We ran ωB97M-V/C-PCM//B3LYP-D4 on Zr–O bond cleavage in Zr(OH)₃-OZr(OH)₃ (a cluster model of ZrO₂) by HF in aqueous solution (1 M etchant, no further explicit water, pathway beginning with the metal binding the incoming group) (remark: this method missed its lab check; includes the metal's uptake of water; the metal may hold too few waters; forms with a further bridge, which can be much lower, were left out) and found that its relative Gibbs energy of the pre-reactive complex (25 °C, separated reactants as zero) is -13.8 kJ/mol, its Gibbs free energy of the first transition state (Zr-F bond formation and H transfer) relative to the separated reactants at 25 °C is -13.5 kJ/mol, its ΔG(INT1) at 25 °C relative to separated reactants (scissile bond intact, incoming non-water ligand coordinated to the metal) is -83.8 kJ/mol, its Gibbs free energy of the second transition state (H transfer) relative to the separated reactants at 25 °C is -20.0 kJ/mol, its G_rel of intermediate 2 after coordination of a new non-water ligand to the metal and before bond cleavage (25 °C, reference: separated reactants) is -54.0 kJ/mol and its ΔG‡ for Zr-O bond cleavage via TS3 measured from the separated reactants at 25 °C is -10.0 kJ/mol.
When the aqueous cleavage of the Sn-N bond of SnF3-NHSn(OH)3 (a cluster model of the oxidised surface of a nitride of Sn) by HF (3 further explicit waters, etchant at 1 mol/L, a path on which the metal first binds the new group) is calculated with ωB97M-V/SMD//B3LYP-D4 (remark: this method missed its lab check; includes the metal's uptake of water; the metal may hold too few waters; forms with a further bridge, which can be much lower, were left out), the relative Gibbs energy of the pre-reactive complex (25 °C, separated reactants as zero) is -154.0 kJ/mol, the ΔG(separated reactants → TS1) for Sn-F formation with 2 H transfers at 25 °C is -88.3 kJ/mol, the intermediate free energy referenced to the free reactants (bond not yet broken, entering group other than water bonded to the metal, 25 °C) is -194.4 kJ/mol and the ΔG of the product complex vs. separated reactants (25 °C) is -200.8 kJ/mol.
We ran DLPNO-CCSD(T)/CBS//B3LYP-D4 plus ωB97M-V/SMD solvation on the aqueous-phase reaction of OH⁻ with Si(SiH₃)(OH)₂-SiH₃ (Si cluster model) that breaks the Si-Si bond (explicit solvation by 4 further H2O, 1 mol dm⁻³ etchant, by an associative mechanism) (remark: this method missed its lab check) and found that its relative Gibbs energy of the pre-reactive complex (25 °C, separated reactants as zero) is -21.8 kJ/mol, its G(TS1) − G(separated reactants) for Si–O formation at 25 °C is 38.9 kJ/mol, its ΔG(INT1, adduct) at 25 °C relative to separated reactants is 12.7 kJ/mol, its G(INT2) − G(separated reactants) at 25 °C (bond broken, new group on the center) is -12.9 kJ/mol, its Gibbs energy ΔG of transition state 3 (hydrogen transfer step) with respect to infinitely separated reactants at 25 °C is -5.1 kJ/mol and its ΔG of the product complex vs. separated reactants (25 °C) is -121.7 kJ/mol.
When the aqueous cleavage of the Si-C bond of Si(OH)2-CH2 in the ring Si(OH)2CH2(SiH2CH2) (a cluster model of SiC or SiCO) by water (3 further explicit waters, in pure water, direct path with no adduct) is calculated with PBE0-D3(BJ)/SMD//B3LYP-D4 (remark: this method missed its lab check), the relative Gibbs energy of the pre-reactive complex (25 °C, separated reactants as zero) is 10.2 kJ/mol, the Gibbs free energy of activation from the separated reactants, Si–O forming, Si–C breaking, 4 H transferred, T = 25 °C is 119.4 kJ/mol and the ΔG of the product complex vs. separated reactants (25 °C) is -140.2 kJ/mol.
We ran PBE0-D3(BJ)/SMD//B3LYP-D4 on the Si–Si bond of the Si cluster SiH(OH)₂–SiH₃ oxidized by aqueous H₂O₂ in the presence of F⁻ (microsolvated by 3 additional waters, 1 M etchant with its components preassociated, oxidation via a stepwise route) (remark: this method missed its lab check) and found that its relative Gibbs energy of the pre-reactive complex (25 °C, separated reactants as zero) is -4.9 kJ/mol, its Gibbs free energy of the first transition state (Si-O bond formation and H transfer) relative to the separated reactants at 25 °C is 53.9 kJ/mol, its Gibbs energy of the addition intermediate at 25 °C measured from the isolated reactants is 49.2 kJ/mol, its Gibbs free energy of TS2 (Si–O bond formation, Si–Si and O–O bond cleavage, 2 H transfers) relative to the separated reactants at 25 °C is 49.3 kJ/mol and its ΔG of the product complex vs. separated reactants (25 °C) is -522.8 kJ/mol.
We ran PBE0-D3(BJ)/SMD//B3LYP-D4 on the aqueous cleavage of the Si-O bond of Si(C6H5)(OH)2-OSiH3 (a cluster model of a low-k film or a silane's monolayer) by water (3 further explicit waters, in pure water, associative path) (remark: this method missed its lab check) and found that its relative Gibbs energy of the pre-reactive complex (25 °C, separated reactants as zero) is 1.9 kJ/mol, its G(TS1) − G(separated reactants) for Si–O formation at 25 °C is 53.8 kJ/mol, its ΔG(INT1, adduct) at 25 °C relative to separated reactants is 51.0 kJ/mol, its Gibbs free energy of the second transition state (H transfer) relative to the separated reactants at 25 °C is 82.0 kJ/mol, its Gibbs free energy of the second intermediate (adduct) relative to the separated reactants at 25 °C is 83.2 kJ/mol and its ΔG of the product complex vs. separated reactants (25 °C) is 19.9 kJ/mol.
We ran ωB97M-V/SMD//B3LYP-D4 on the aqueous cleavage of the Al-N bond of Al(OH)2(H2O)-NHAl(OH)2(H2O) (a cluster model of AlN) by HBr (3 further explicit waters, etchant at 1 mol/L, its parts already together, a path on which the metal first binds the new group) (remark: this method missed its lab check; includes the metal's uptake of water; the metal may hold too few waters; forms with a further bridge, which can be much lower, were left out) and found that its relative Gibbs energy of the pre-reactive complex (25 °C, separated reactants as zero) is -48.5 kJ/mol, its G(TS1) − G(separated reactants) for Al–Br formation at 25 °C is -13.5 kJ/mol, its intermediate free energy referenced to the free reactants (bond not yet broken, entering group other than water bonded to the metal, 25 °C) is -22.2 kJ/mol, its G_rel(TS2) at 25 °C (Al–N bond rupture, isolated reactants = 0) is 29.5 kJ/mol and its ΔG of the product complex vs. separated reactants (25 °C) is -58.4 kJ/mol.
When the aqueous Si-O bond cleavage by H₃PO₄ in the silylated oxide or low-k film cluster model Si(CH₂Cl)(CH₃)₂-OSiH₃ (extra explicit H2O: 3, etchant: 1 mol/L, pathway: direct, no adduct) is calculated with PBE0-D3(BJ)/SMD//B3LYP-D4 (remark: this method missed its lab check), the relative Gibbs energy of the pre-reactive complex (25 °C, separated reactants as zero) is 26.3 kJ/mol, the ΔGTS vs. isolated reactants (Si–O formation + Si–O scission + 3 H transfers, T = 25 °C) is 103.1 kJ/mol and the ΔG of the product complex vs. separated reactants (25 °C) is 11.0 kJ/mol.
When the aqueous cleavage of the B-O bond of B(OH)2-OSi(OH)3 (a cluster model of borosilicate glass) by HF (4 further explicit waters, etchant at 1 mol/L, associative path) is calculated with LC-ωPBE-D3(BJ)/SMD//B3LYP-D4 (remark: this method missed its lab check), the relative Gibbs energy of the pre-reactive complex (25 °C, separated reactants as zero) is 22.9 kJ/mol, the G(TS1) − G(separated reactants) for B–F formation at 25 °C is 53.4 kJ/mol, the ΔG(INT1, adduct) at 25 °C relative to separated reactants is 20.4 kJ/mol, the Gibbs free energy of the second transition state (H transfer) relative to the separated reactants at 25 °C is 33.5 kJ/mol, the Gibbs free energy of the second intermediate (adduct) relative to the separated reactants at 25 °C is 34.4 kJ/mol and the ΔG‡ for B-O bond cleavage via TS3 measured from the separated reactants at 25 °C is 46.8 kJ/mol.
We ran r2SCAN-D4/SMD//B3LYP-D4 on Si-Si bond cleavage in Si(SiH₃)(OH)₂-SiH₃ (a cluster model of silicon) by HF in aqueous solution (explicit solvation by 6 further H2O, 1 mol dm⁻³ etchant, by an associative mechanism) (remark: this method missed its lab check) and found that its relative Gibbs energy of the pre-reactive complex (25 °C, separated reactants as zero) is 8.9 kJ/mol, its G(TS1) − G(separated reactants) for Si–F formation at 25 °C is 48.4 kJ/mol, its ΔG(INT1, adduct) at 25 °C relative to separated reactants is 38.7 kJ/mol, its G(INT2) − G(separated reactants) at 25 °C (bond broken, new group on the center) is 38.6 kJ/mol and its ΔG of the product complex vs. separated reactants (25 °C) is -105.9 kJ/mol.
When the aqueous cleavage of the B-O bond of B(OH)2-OSi(OH)3 (a cluster model of borosilicate glass) by H3PO4 with H3O⁺ (3 further explicit waters, etchant at 1 mol/L, its parts already together, associative path) is calculated with r2SCAN-D4/SMD//B3LYP-D4 (remark: this method missed its lab check), the relative Gibbs energy of the pre-reactive complex (25 °C, separated reactants as zero) is 15.1 kJ/mol, the G(TS1) − G(separated reactants) for B–O formation at 25 °C is 49.3 kJ/mol, the ΔG(INT1, adduct) at 25 °C relative to separated reactants is 34.0 kJ/mol, the Gibbs free energy of the second intermediate (adduct) relative to the separated reactants at 25 °C is 57.7 kJ/mol and the ΔG of the product complex vs. separated reactants (25 °C) is 36.9 kJ/mol.
We ran ωB97M-V/SMD//B3LYP-D4 on the wet-chemical oxidation of the Ge-Ge bond in a Ge(GeH₃)(OH)F-GeH₃ cluster representing germanium by aqueous PAA (peracetic acid) (3 extra explicit H2O, [etchant] = 1 M, multistep oxidation pathway) (remark: this method missed its lab check) and found that its relative Gibbs energy of the pre-reactive complex (25 °C, separated reactants as zero) is 18.4 kJ/mol, its ΔG(separated reactants → TS1) for Ge-O formation with 3 H transfers at 25 °C is 55.4 kJ/mol, its Gibbs energy of the addition intermediate at 25 °C measured from the isolated reactants is 43.6 kJ/mol and its ΔG of the product complex vs. separated reactants (25 °C) is -365.2 kJ/mol.
When the aqueous cleavage of the Si-O bond of Si(OSi(OH)3)F2-OSi(OH)3 (a cluster model of SiO2) by H3PO4 (explicit solvation by 3 further H2O, 1 mol dm⁻³ etchant, by an associative mechanism) is calculated with LC-ωPBE-D3(BJ)/SMD//B3LYP-D4 (remark: this method missed its lab check), the relative Gibbs energy of the pre-reactive complex (25 °C, separated reactants as zero) is 13.0 kJ/mol and the Gibbs energy of the addition intermediate at 25 °C measured from the isolated reactants is 6.4 kJ/mol.
We ran ωB97M-V/C-PCM//B3LYP-D4 on Ge–Si bond cleavage in Ge(SiH₃)(OH)₂-SiH₃ (a cluster model of SiGe) by OH⁻ in aqueous solution (no added explicit waters, c(etchant) = 1 mol dm⁻³, via an associative pathway) (remark: this method missed its lab check; with so few waters the separated reactants lie too high, so the etchant seems too reactive) and found that its relative Gibbs energy of the pre-reactive complex (25 °C, separated reactants as zero) is -44.2 kJ/mol, its Gibbs free energy of the first transition state (Ge-O bond formation and H transfer) relative to the separated reactants at 25 °C is -16.5 kJ/mol, its ΔG(INT1, adduct) at 25 °C relative to separated reactants is -43.6 kJ/mol, its G_rel(TS2) at 25 °C (Ge–Si bond rupture, isolated reactants = 0) is -20.1 kJ/mol, its G(INT2) − G(separated reactants) at 25 °C (bond broken, new group on the center) is -22.8 kJ/mol and its Gibbs energy ΔG of transition state 3 (hydrogen transfer step) with respect to infinitely separated reactants at 25 °C is -0.9 kJ/mol.
We ran LC-ωPBE-D3(BJ)/SMD//B3LYP-D4 on the aqueous-phase hydrolysis of the Si-O linkage by H₃O⁺ in the Si(OSiH₃)(OH)₂-OSiH₃ cluster representing SiO₂ (explicit solvation by 4 further H2O, 1 mol dm⁻³ etchant, by an associative mechanism) (remark: this method missed its lab check; probably too high, as the hydronium must stay beside the bond) and found that its relative Gibbs energy of the pre-reactive complex (25 °C, separated reactants as zero) is 23.9 kJ/mol, its ΔG(INT1, adduct) at 25 °C relative to separated reactants is 73.2 kJ/mol, its Gibbs free energy of the second intermediate (adduct) relative to the separated reactants at 25 °C is 79.6 kJ/mol, its Int3 adduct free energy vs. free reactants (25 °C) is 82.4 kJ/mol and its ΔG of the product complex vs. separated reactants (25 °C) is 48.5 kJ/mol.
When the aqueous cleavage of the Zr-O bond of Zr(OH)3-OZr(OH)3 (a cluster model of ZrO2) by H3PO4 (no further explicit waters, etchant at 1 mol/L, a path on which the metal first binds the new group) is calculated with PBE0-D3(BJ)/SMD//B3LYP-D4 (remark: this method missed its lab check; includes the metal's uptake of water; the metal may hold too few waters; forms with a further bridge, which can be much lower, were left out), the relative Gibbs energy of the pre-reactive complex (25 °C, separated reactants as zero) is -30.9 kJ/mol, the ΔG(INT1) at 25 °C relative to separated reactants (scissile bond intact, incoming non-water ligand coordinated to the metal) is -31.5 kJ/mol, the G_rel of intermediate 2 after coordination of a new non-water ligand to the metal and before bond cleavage (25 °C, reference: separated reactants) is -73.2 kJ/mol, the Gibbs energy ΔG of transition state 3 (hydrogen transfer step) with respect to infinitely separated reactants at 25 °C is -49.9 kJ/mol, the G(INT3) − G(separated reactants) at 25 °C with the bond intact and a new non-water group bound to the metal is -46.0 kJ/mol and the G_rel (TS4, Zr-O formation, 25 °C, zero at separated reactants) is -41.5 kJ/mol.
When Si–Ge bond cleavage in SiH₂(GeH₃)-GeH₃ (a cluster model of SiGe) by F⁻ in aqueous solution (cluster-continuum, 1 added explicit waters, etchant at 1 M, addition–elimination via an adduct) is calculated with PBE0-D3(BJ)/SMD//B3LYP-D4 (remark: this method missed its lab check; with so few waters the separated reactants lie too high, so the etchant seems too reactive), the relative Gibbs energy of the pre-reactive complex (25 °C, separated reactants as zero) is 28.5 kJ/mol, the G(TS1) − G(separated reactants) for Si–F formation at 25 °C is 33.9 kJ/mol, the ΔG(INT1, adduct) at 25 °C relative to separated reactants is 9.0 kJ/mol, the G(INT2) − G(separated reactants) at 25 °C (bond broken, new group on the center) is 31.5 kJ/mol, the Gibbs free energy of intermediate 3 (bond cleaved, new group on the central atom) relative to the separated reactants at 25 °C is 40.0 kJ/mol and the G_rel of the 4th TS (H transfer, 25 °C, zero at separated reactants) is 48.7 kJ/mol.
We ran r2SCAN-D4/SMD//B3LYP-D4 on Si–O bond cleavage in SiF₃-OSi(OH)₃ (a cluster model of SiO₂) by HF₂⁻ in aqueous solution (explicit solvation by 6 further H2O, 1 mol dm⁻³ etchant, by an associative mechanism) (remark: this method missed its lab check) and found that its relative Gibbs energy of the pre-reactive complex (25 °C, separated reactants as zero) is 2.9 kJ/mol, its G(TS1) − G(separated reactants) for Si–F formation at 25 °C is 18.1 kJ/mol, its ΔG(INT1, adduct) at 25 °C relative to separated reactants is -28.1 kJ/mol, its Gibbs free energy of TS2 (Si–F bond formation with H transfer) relative to the separated reactants at 25 °C is -10.3 kJ/mol, its Gibbs free energy of the second intermediate (adduct) relative to the separated reactants at 25 °C is -46.5 kJ/mol and its Int3 adduct free energy vs. free reactants (25 °C) is -50.4 kJ/mol.
When Si–O bond cleavage in Si(OSiH₃)F₂-OSiH₃ (a cluster model of SiO₂) by OH⁻ in aqueous solution (explicit solvation by 6 further H2O, 1 mol dm⁻³ etchant, by an associative mechanism) is calculated with PBE0-D3(BJ)/SMD//B3LYP-D4 (remark: this method missed its lab check), the relative Gibbs energy of the pre-reactive complex (25 °C, separated reactants as zero) is 35.7 kJ/mol, the Gibbs free energy of the first transition state (Si-O bond formation and H transfer) relative to the separated reactants at 25 °C is 44.2 kJ/mol, the ΔG(INT1, adduct) at 25 °C relative to separated reactants is -44.1 kJ/mol, the ΔG of TS2 vs. separated reactants (Si–O formation, 25 °C) is 3.3 kJ/mol, the Gibbs free energy of the second intermediate (adduct) relative to the separated reactants at 25 °C is -4.9 kJ/mol and the ΔG(TS3, 2 H transfers) vs. separated reactants at 25 °C is 21.7 kJ/mol.
When the aqueous oxidation of the Si-H bond of Si-H on the dimer of a nine-atom cage cut from Si(100) and capped with H (a cluster model of silicon) by peracetic acid with HF (3 further explicit waters, etchant at 1 mol/L, its parts already together, one-step oxidation) is calculated with PBE0-D3(BJ)/SMD//B3LYP-D4 (remark: this method missed its lab check), the relative Gibbs energy of the pre-reactive complex (25 °C, separated reactants as zero) is 20.8 kJ/mol, the Gibbs energy of activation Δ‡G from separate reactants (T = 25 °C, making Si–O and H–O, breaking Si–H and O–O, transferring 4 H) is 112.2 kJ/mol and the ΔG of the product complex vs. separated reactants (25 °C) is -386.9 kJ/mol.
When the aqueous cleavage of the Sn-O bond of Sn(OH)F2-OSn(OH)3 (a cluster model of SnO2) by HF (3 further explicit waters, etchant at 1 mol/L, a path on which the metal first binds the new group) is calculated with PBE0-D3(BJ)/SMD//B3LYP-D4 (remark: this method missed its lab check; includes the metal's uptake of water; the metal may hold too few waters; forms with a further bridge, which can be much lower, were left out), the relative Gibbs energy of the pre-reactive complex (25 °C, separated reactants as zero) is -101.7 kJ/mol, the G(TS1) − G(separated reactants) for Sn–F formation at 25 °C is -58.9 kJ/mol, the intermediate free energy referenced to the free reactants (bond not yet broken, entering group other than water bonded to the metal, 25 °C) is -140.2 kJ/mol, the G_rel(TS2) at 25 °C (Sn–O bond rupture, isolated reactants = 0) is -80.7 kJ/mol and the ΔG of the product complex vs. separated reactants (25 °C) is -117.8 kJ/mol.
When the aqueous cleavage of the Si-N bond of SiF3-NHBH2 (a cluster model of SiBN) by water (3 further explicit waters, in pure water, associative path) is calculated with DLPNO-CCSD(T)/CBS//B3LYP-D4 plus ωB97M-V/SMD solvation (remark: this method missed its lab check), the relative Gibbs energy of the pre-reactive complex (25 °C, separated reactants as zero) is 24.9 kJ/mol, the ΔG(INT1, adduct) at 25 °C relative to separated reactants is 12.7 kJ/mol, the ΔG(TS2, 3 H transfers) vs. separated reactants at 25 °C is 61.7 kJ/mol, the Gibbs free energy of the second intermediate (adduct) relative to the separated reactants at 25 °C is 20.2 kJ/mol and the ΔG of the product complex vs. separated reactants (25 °C) is -25.8 kJ/mol.
When the wet-etch step in which aqueous F⁻ together with NH₄⁺ breaks the Si-Ge bond of SiH₃-GeH₃ (cluster model for SiGe) (with 3 extra water molecules treated explicitly, 1 mol L⁻¹ preassembled etchant, via an associative pathway) is calculated with r2SCAN-D4/SMD//B3LYP-D4 (remark: this method missed its lab check), the relative Gibbs energy of the pre-reactive complex (25 °C, separated reactants as zero) is 32.1 kJ/mol, the G(TS1) − G(separated reactants) for Si–F formation at 25 °C is 67.3 kJ/mol, the ΔG(INT1, adduct) at 25 °C relative to separated reactants is 48.6 kJ/mol, the G(INT2) − G(separated reactants) at 25 °C (bond broken, new group on the center) is 67.8 kJ/mol, the Gibbs free energy of intermediate 3 (bond cleaved, new group on the central atom) relative to the separated reactants at 25 °C is 70.2 kJ/mol and the G_rel of the 4th TS (H transfer, 25 °C, zero at separated reactants) is 68.9 kJ/mol.
We ran ωB97M-V/C-PCM//B3LYP-D4 on Si–O bond cleavage in Si(OH)₃-OSiH₃ (a cluster model of SiO₂) by H₃PO₄ in aqueous solution (explicit solvation by 2 further H2O, 1 mol dm⁻³ etchant, by an associative mechanism) (remark: this method missed its lab check) and found that its relative Gibbs energy of the pre-reactive complex (25 °C, separated reactants as zero) is 13.6 kJ/mol, its ΔG(INT1, adduct) at 25 °C relative to separated reactants is 27.4 kJ/mol, its Gibbs free energy of the second transition state (H transfer) relative to the separated reactants at 25 °C is 70.4 kJ/mol, its ΔG‡ for Si-O bond cleavage via TS3 measured from the separated reactants at 25 °C is 57.2 kJ/mol and its ΔG of the product complex vs. separated reactants (25 °C) is 21.3 kJ/mol.
When aqueous-phase Si–O bond scission in the SiO₂ cluster model Si(OSiH₃)₂(OH)-OH by HO₂⁻ without O–O cleavage in the anion (explicit solvation by 3 further H2O, 1 mol dm⁻³ etchant, by an associative mechanism) is calculated with LC-ωPBE-D3(BJ)/SMD//B3LYP-D4 (remark: this method missed its lab check), the relative Gibbs energy of the pre-reactive complex (25 °C, separated reactants as zero) is -17.4 kJ/mol, the G(TS1) − G(separated reactants) for Si–O formation at 25 °C is 35.8 kJ/mol, the ΔG(INT1, adduct) at 25 °C relative to separated reactants is 10.3 kJ/mol, the Gibbs free energy of the second intermediate (adduct) relative to the separated reactants at 25 °C is 45.6 kJ/mol, the ΔG‡ for Si-O bond cleavage via TS3 measured from the separated reactants at 25 °C is 52.2 kJ/mol and the ΔG of the product complex vs. separated reactants (25 °C) is -1.2 kJ/mol.
When Si–O bond cleavage in Si(OH)F₂-OSiH₃ (a cluster model of SiO₂) by H₃PO₄ in aqueous solution (explicit solvation by 6 further H2O, 1 mol dm⁻³ etchant, by an associative mechanism) is calculated with PBE0-D3(BJ)/SMD//B3LYP-D4 (remark: this method missed its lab check), the relative Gibbs energy of the pre-reactive complex (25 °C, separated reactants as zero) is 12.5 kJ/mol, the G(TS1) − G(separated reactants) for Si–O formation at 25 °C is 33.9 kJ/mol, the ΔG(INT1, adduct) at 25 °C relative to separated reactants is 24.6 kJ/mol, the Gibbs free energy of the second intermediate (adduct) relative to the separated reactants at 25 °C is 52.0 kJ/mol and the ΔG of the product complex vs. separated reactants (25 °C) is 26.7 kJ/mol.
We ran LC-ωPBE-D3(BJ)/SMD//B3LYP-D4 on rupture of the Si–O linkage of SiH(CH₃)₂–OSiH₃ by aqueous HF accompanied by H₃O⁺, as a cluster model of a silylated oxide or low-k film (3 additional explicit water molecules, 1 M preassociated etchant, direct pathway without adduct formation) (remark: this method missed its lab check) and found that its relative Gibbs energy of the pre-reactive complex (25 °C, separated reactants as zero) is 30.2 kJ/mol, its G_rel of the TS (Si–F formation + Si–O scission + 2 H transfers, 25 °C, zero at isolated reactants) is 71.5 kJ/mol and its ΔG of the product complex vs. separated reactants (25 °C) is 17.8 kJ/mol.
We ran r2SCAN-D4/SMD//B3LYP-D4 on the aqueous cleavage of the Mo-O bond of MoO2(OH)-OMoO2OH (a cluster model of MoO3) by F⁻ (no further explicit waters, etchant at 1 mol/L, a path on which the metal first binds the new group) (remark: this method missed its lab check; includes the metal's uptake of water; the metal may hold too few waters; with so few waters the separated reactants lie too high, so the etchant seems too reactive; forms with a further bridge, which can be much lower, were left out) and found that its relative Gibbs energy of the pre-reactive complex (25 °C, separated reactants as zero) is -104.6 kJ/mol, its Gibbs free energy of the first transition state (Mo-F bond formation and H transfer) relative to the separated reactants at 25 °C is -95.5 kJ/mol, its intermediate free energy referenced to the free reactants (bond not yet broken, entering group other than water bonded to the metal, 25 °C) is -116.6 kJ/mol and its ΔG of the product complex vs. separated reactants (25 °C) is -109.7 kJ/mol.
When the aqueous cleavage of the Si-N bond of Si(OPO(OH)2)(OH)2-NHSiH3 (a cluster model of nitride in phosphoric acid) by HF with HCl (with 3 extra water molecules treated explicitly, 1 mol L⁻¹ preassembled etchant, via an associative pathway) is calculated with LC-ωPBE-D3(BJ)/SMD//B3LYP-D4 (remark: this method missed its lab check), the relative Gibbs energy of the pre-reactive complex (25 °C, separated reactants as zero) is -21.3 kJ/mol, the Gibbs free energy of the first transition state (Si-F bond formation and H transfer) relative to the separated reactants at 25 °C is -8.5 kJ/mol, the Gibbs energy of the addition intermediate at 25 °C measured from the isolated reactants is -60.1 kJ/mol, the G_rel(TS2) at 25 °C (Si–N bond rupture, isolated reactants = 0) is -35.0 kJ/mol and the ΔG of the product complex vs. separated reactants (25 °C) is -81.1 kJ/mol.
When the aqueous cleavage of the Si-C bond of Si(OSiH3)(OH)2-CH3 (a cluster model of a low-k organosilicate) by HF with H3O⁺ (3 further explicit waters, etchant at 1 mol/L, its parts already together, associative path) is calculated with LC-ωPBE-D3(BJ)/SMD//B3LYP-D4 (remark: this method missed its lab check), the relative Gibbs energy of the pre-reactive complex (25 °C, separated reactants as zero) is 25.8 kJ/mol, the Gibbs free energy of the first transition state (Si-F bond formation and H transfer) relative to the separated reactants at 25 °C is 51.1 kJ/mol, the Gibbs energy of the addition intermediate at 25 °C measured from the isolated reactants is 29.9 kJ/mol, the ΔG‡ of TS2 for Si–C cleavage with 2 H transfers at 25 °C, measured from the separated reactants is 161.3 kJ/mol and the ΔG of the product complex vs. separated reactants (25 °C) is -76.4 kJ/mol.
We ran LC-ωPBE-D3(BJ)/SMD//B3LYP-D4 on Ge–Si bond cleavage in GeH₂(SiH₃)-SiH₃ (a cluster model of SiGe) by F⁻ in aqueous solution (microsolvated with 1 extra H2O, 1 mol·L⁻¹ etchant, adduct-free direct route) (remark: this method missed its lab check; with so few waters the separated reactants lie too high, so the etchant seems too reactive) and found that its relative Gibbs energy of the pre-reactive complex (25 °C, separated reactants as zero) is 30.0 kJ/mol, its Gibbs energy of the first transition state relative to the separated reactants (Ge-F forms, Ge-O forms and Ge-Si breaks, 25 °C) is 146.4 kJ/mol, its relative Gibbs energy ΔG of the intermediate (bond cleaved, incoming group bound to the central atom, 25 °C, separated reactants as zero) is 143.9 kJ/mol, its Gibbs free energy of the second transition state (H transfer) relative to the separated reactants at 25 °C is 149.9 kJ/mol and its ΔG of the product complex vs. separated reactants (25 °C) is 45.6 kJ/mol.
We ran r2SCAN-D4/SMD//B3LYP-D4 on Si–O bond cleavage in Si(OH)₃-OSi(OH)₃ (a cluster model of SiO₂) by HF in aqueous solution (explicit solvation by 6 further H2O, 1 mol dm⁻³ etchant, by an associative mechanism) (remark: this method missed its lab check) and found that its relative Gibbs energy of the pre-reactive complex (25 °C, separated reactants as zero) is -5.3 kJ/mol, its G(TS1) − G(separated reactants) for Si–F formation at 25 °C is 32.1 kJ/mol, its ΔG(INT1, adduct) at 25 °C relative to separated reactants is 14.9 kJ/mol, its Gibbs free energy of the second transition state (H transfer) relative to the separated reactants at 25 °C is 21.2 kJ/mol, its Gibbs free energy of the second intermediate (adduct) relative to the separated reactants at 25 °C is 24.1 kJ/mol and its ΔG‡ for Si-O bond cleavage via TS3 measured from the separated reactants at 25 °C is 29.7 kJ/mol.